First-principles data

Within MS0, Ag7Ga2 (P-3m1) (remark: doubtful: it includes the strain energy of another functional's geometry) is found to have a ΔHf of 0.0 eV atom⁻¹.
Within WC, PdNiSi (P4/nmm) (remark: doubtful: it includes the strain energy of another functional's geometry) is found to have a ΔHf of -0.7 eV atom⁻¹.
SnAu2F8 (P-1) was studied in SevenNet-l3i5+D3(BJ) (machine-learned potential), where its ΔHf equals -1.6 eV atom⁻¹.
Within LDA, MnGa2Al6 (P-62m) (P-62m order with 67% unlike pairs) (remark: not the ground state; doubtful: it includes the strain energy of another functional's geometry) is found to have a ΔHf of 0.0 eV atom⁻¹.
ordered Zn0.375Cd0.625S (Pm) was studied in PET-OMAD-S (machine-learned potential), where its ΔHf equals -0.7 eV atom⁻¹.
Within optB86b-vdW, C18H12AuS12 (P-1) (remark: doubtful: it includes the strain energy of another functional's geometry) is found to have a ΔHf of 0.1 eV atom⁻¹.
Within HSE06, CaRhAs (P42/mmc) (remark: doubtful: it includes the strain energy of another functional's geometry) is found to have a ΔHf of -0.4 eV atom⁻¹.
FrNa2Ag3Sb2 (R-3m) was studied in PET-MAD-S 1.6 (machine-learned potential), where its ΔHf equals -0.3 eV atom⁻¹.
Within SevenNet-0 (machine-learned potential), ordered GeS0.25Se0.25Te0.5 (C2/m) is found to have a ΔHf of -0.1 eV atom⁻¹.
Within r²SCAN, InGaZnO4 (R3m) is found to have a ΔHf of -1.9 eV atom⁻¹.
Within SevenNet-l3i5 (machine-learned potential), FeAuBi4 (P2/m) is found to have a ΔHf of 0.1 eV atom⁻¹.
Within SCAN, NiPtGe4 (P21212) (remark: doubtful: it includes the strain energy of another functional's geometry) is found to have a ΔHf of -0.3 eV atom⁻¹.
Mo2VCr2N5 (R3m) was studied in MACE-MPA-0 (machine-learned potential) (remark: doubtful: it relaxed to a cell whose proportions differ from the given one's by over 8%), where its ΔHf equals -0.4 eV atom⁻¹.
Within MACE-MPA-0 (machine-learned potential), Zr3PtPdNiAl3 (P-62c) is found to have a ΔHf of -0.8 eV atom⁻¹.
Rb2SrCdSb2 (P-4m2) was studied in r²SCAN, where its ΔHf equals -0.8 eV atom⁻¹.
Within r²SCAN, SbP3 (R3) is found to have a ΔHf of 0.1 eV atom⁻¹.
Ag4Pb (C2/m) was studied in r²SCAN+SOC, where its ΔHf equals 0.1 eV atom⁻¹.
Within HSE06, LaAu4Al3 (P4/mmm) is found to have a ΔHf of -0.6 eV atom⁻¹.
CoPtBr6 (C2/m) (spins ferromagnetic) was studied in HSE06 (remark: doubtful: it includes the strain energy of another functional's geometry), where its ΔHf equals -0.7 eV atom⁻¹.
Within PET-MAD-S 1.6 (machine-learned potential), PbZn7S7Se (P3m1) is found to have a ΔHf of -0.9 eV atom⁻¹.
AgBi2F8 (C2/m) was studied in r²SCAN (remark: doubtful: it includes the strain energy of another functional's geometry), where its ΔHf equals -2.2 eV atom⁻¹.
V3CAs (Cmcm) was studied in N12, where its ΔHf equals -0.7 eV atom⁻¹.
Within OFR2, GdCuO3 (R-3c) (remark: doubtful: it includes the strain energy of another functional's geometry) is found to have a ΔHf of -2.1 eV atom⁻¹.
Experiment gives MnTe2 (Pa-3) a formation enthalpy of -30 kcal/mol (298 K). Within LDA, 1T-MnTe2 is found to have a ΔHf of -0.1 eV atom⁻¹.